Computed values

compound & case & functional & remark & Bader atomic charge q(W) in the electronic ground state [e] & Bader charge of W with the core hole (hole charge included) [e] \\
\hline
adsorbate-free W (110) facet & surface W atom (bonded to 10 W, and to 2 C and Ru of the adsorbate; 0.1 Å above the adsorbate-free surface's top heavy atom) beside intact adsorbed RuCp2, coverage 0.88 × 10¹⁴ cm⁻² & r²SCAN on r²SCAN+rVV10 geometries & partly dissociated, with a bond stretched by over 18% & 0.43 & -0.17 \\